tetragonal Ba2MoO4 (I4/mmm, tetragonal)
functional: PBEsol
a: 3.961 Å
c: 13.47 Å
D_calc: 6.829 g/cm^3
average nearest-neighbor distance: 2.204 Å

tetragonal burnt lime (P4_2/mnm, tetragonal)
functional: HSE06
computed minimum direct energy gap: 4.503 eV
expt.: CaO (phase not stated): smallest direct gap 6.88 eV (2 K, at X)

orthorhombic MoN2Ti2V (Imm2, orthorhombic)
functional: r2SCAN+D3(BJ)+SOC
DOS within ~0.2 eV of E_F: 0.634 states/eV per atom

MnAgZnIn (P4mm)
functional: HSE06
net magnetic moment μ: 1.02 Bohr magnetons per atom

hexagonal B2CaRu3 (P6/mmm, hexagonal)
functional: SevenNet-l3i5 (machine-learned potential)
bulk modulus K: 220 GPa

cubic PdTiZn2 (F-43m, cubic)
functional: LDA
formation enthalpy: -0.44 eV per atom

CdCN2 (R-3m), -0.75% uniaxial strain along [11-20]
functional: PBEsol
lowest Γ-point phonon frequency excluding acoustic modes (imaginary reported as negative): 187.9 1/cm
average high-frequency dielectric constant: 4.622
directionally averaged long-wavelength refractive index: 2.150

hexagonal Ag5Al (P-62m, hexagonal)
functional: r²SCAN
ρ × λ parallel to the c axis: 9.136 10⁻¹⁶ Ω m²